Calculated properties

When triclinic C<sub>13</sub>H<sub>10</sub>CdFNO<sub>5</sub> (space group P-1, #2) is calculated with r2SCAN+rVV10, the elastic constant (C45) is 0.9 GPa, the elastic constant (C46) is -2.0 GPa and the elastic constant (C56) is -2.8 GPa.
We ran r²SCAN on triclinic Fr<sub>3</sub>CuF<sub>6</sub> (space group P-1, #2) and found that its electron density of states mass is 45 m_e, its effective density of conduction states at 300 K is 7.7e+21 per cm³, its distance to the next conduction band of its spin is 0.00 eV, its hole mass is 24 m_e, its hole density of states mass is 29 m_e and its effective density of valence states at 300 K is 3.9e+21 per cm³.
When orthorhombic MnIrGa (space group Pnma, #62) is calculated with r²SCAN, the computed band gap is 0.00 eV.
When the 151Eu nuclear gamma resonance (NGR) spectrum of monoclinic CaEu(CN<sub>2</sub>)Cl<sub>2</sub> (space group Cm, #8) is calculated with r²SCAN, the isomer shift against EuF3 (Eu) is -13.2 mm/s, the quadrupole coupling (Eu) is 5.40 mm/s, the field gradient Vzz (Eu) is 4.29 ×10²¹ V/m² and the field gradient's asymmetry (Eu) is 0.04.
We ran r²SCAN on tetragonal Sc<sub>8</sub>BiSb<sub>5</sub> (space group I-4, #82) and found that its states at the Fermi level per eV per atom of its element (Sc 3d) is 0.48, its states at the Fermi level per eV per atom of its element (Bi 6s) is 0.003, its states at the Fermi level per eV per atom of its element (Bi 6p) is 0.081, its states at the Fermi level per eV per atom of its element (Sb 5s) is 0.003 and its states at the Fermi level per eV per atom of its element (Sb 5p) is 0.067.
We ran r²SCAN on Zr2FeAu (space group P4/mmm) and found that its states at the Fermi level per eV per atom of its element (Zr 4d) is 0.81, its states at the Fermi level per eV per atom of its element (Fe 3d) is 0.55 and its states at the Fermi level per eV per atom of its element (Au 5d) is 0.14.
We ran HSE on Na2MoTe4O12 (space group C2/c) and found that its computed band gap is 3.69 eV.
When orthorhombic ZnBeS<sub>2</sub> (space group Pmn2<sub>1</sub>, #31) is calculated with r²SCAN, the hole mass (along a) is 0.30 m_e and the hole mass (along c) is 1.1 m_e.
We ran r²SCAN on cubic SrRhSi (space group P2<sub>1</sub>3, #198) and found that its volume is 22.6 Å³/atom.
When tetragonal FePdAgAu (space group P4mm, #99) is calculated with r²SCAN, the absorption of a small sphere in water (400 to 700 nm) is 18 μm²/μm³ and the absorption of a small sphere in water (700 to 1350 nm) is 4.3 μm²/μm³.
We ran r²SCAN on orthorhombic Ba<sub>3</sub>Ca<sub>2</sub>Ag<sub>3</sub> (space group Cmcm, #63) (remark: metallic, and in good metals electrons carry most of the heat) and found that its bulk over shear modulus is 2.29, its longitudinal sound speed is 2.67 km/s, its transverse sound speed is 1.40 km/s, its mean sound speed is 1.57 km/s, its Debye temperature is 139 K and its minimum lattice thermal conductivity is 0.27 W/(m K).
We ran r²SCAN on rhombohedral MnFeZnN (space group R3m, #160) and found that its resistivity times mean free path along worst axis is 23.8 ×10⁻¹⁶ Ω m².
When orthorhombic Ni<sub>5</sub>GeO<sub>4</sub>(BO<sub>3</sub>)<sub>2</sub> (space group Pmc2<sub>1</sub>, #26) is calculated with r2SCAN+U, the field gradient Vzz (Ge) is -5.32 ×10²¹ V/m², the field gradient's asymmetry (Ge) is 0.53, the quadrupole coupling size (Ge) is 25.2 MHz and the highest NQR line (Ge) is 4.11 MHz.
We ran r²SCAN on Cs2Zn3ScF12 (space group R-3m) and found that its mean Bader basin volume (Cs) is 38.4 Å³, its mean Bader basin volume (Zn) is 7.8 Å³, its mean Bader basin volume (Sc) is 8.1 Å³ and its mean Bader basin volume (F) is 14.8 Å³.
We ran r²SCAN on tetragonal Ti<sub>8</sub>Co<sub>2</sub>PdSb<sub>4</sub> (space group I-42m, #121) and found that its sizes of spin moments (with spin-orbit coupling, Ti) is 0.34 μB.
We ran r²SCAN on tetragonal SrPdIn<sub>3</sub> (space group I4mm, #107) and found that its plasma frequency is 5.61 eV, its rms Fermi velocity is 8.47 ×10⁵ m/s, its resistivity times mean free path is 13.6 ×10⁻¹⁶ Ω m², its lowest plasma frequency is 5.37 eV, its highest plasma frequency is 5.73 eV and its resistivity times mean free path along best axis is 12.6 ×10⁻¹⁶ Ω m².